Calculated properties

Calculations on α-NiS in P63/mmc with optB86b-vdW yield a spin moment of Ni of 0.00 μB. In experiments on it, the ordered moment is 1.5 μB (B8, for Ni, 0 K).